First-principles data

compound  space group  case  theory  result
Co2 Fe1 Mn1  P4/mmm  -  GGA-PBEsol  electron-phonon resistivity at 300 K 7.4 micro-ohm cm
C16H6O8Pb2  C2/m  holes  r2SCAN+SOC  thermoelectric power (TEP) at 300 K with doping of 1e+18 per cubic centimetre 608 μV/K; thermoelectric power (TEP) at 300 K with doping of 1e+19 per cubic centimetre 410 μV/K; thermoelectric power (TEP) at 300 K with doping of 1e+20 per cubic centimetre 212 μV/K; thermoelectric power (TEP) at 300 K with doping of 1e+21 per cubic centimetre 34 μV/K
Ni1 O8 V3  P1  -  r2SCAN+U and HSE06  wavenumber of the most intense infrared band 437 cm⁻¹; I_IR of the strongest band 1853 km/mol; total intensity of the IR-active modes 18227 km/mol; frequency of the highest polar LO mode 1049 cm⁻¹
F7 Li4 Tl1  F-43m  -  r²SCAN  averaged Li self-IFC 87 N/m; averaged Tl self-IFC 308 N/m; averaged F self-IFC 97 N/m
orthorhombic lanthanum lutetium oxide  -  conduction-band electrons  r2SCAN+SOC  (PF/τ)_max (300 K) 6.6 ×10¹⁰ W/(m K² s); (PF/τ)_max (600 K) 11 ×10¹⁰ W/(m K² s); (PF/τ)_max (900 K) 11 ×10¹⁰ W/(m K² s)
Al1 Bi1 Cd1 Te1  R3m  conduction-band electrons  HSE06+SOC  maximum S²σ/τ at 300 K for abs(S) ≥ 100 μV/K 0.52 ×10¹⁰ W/(m K² s); maximum S²σ/τ at 600 K for abs(S) ≥ 100 μV/K 1.4 ×10¹⁰ W/(m K² s); maximum S²σ/τ at 900 K for abs(S) ≥ 100 μV/K 3.8 ×10¹⁰ W/(m K² s)
Ca6 Se5 Te1  C2/m  600 K  r2SCAN+rVV10  median mean free path of heat-carrying phonons 24 nm; thermal-conductivity-weighted median phonon group velocity 2.5 km/s; median phonon scattering time for heat-carrying modes 8.9 ps
alpha-trizinc divanadate  -  -  r²SCAN  per-axis rms displacement of Zn atoms from equilibrium at 298 K 0.085 Å; per-axis rms displacement of V atoms from equilibrium at 298 K 0.067 Å; per-axis rms displacement of O atoms from equilibrium at 298 K 0.086 Å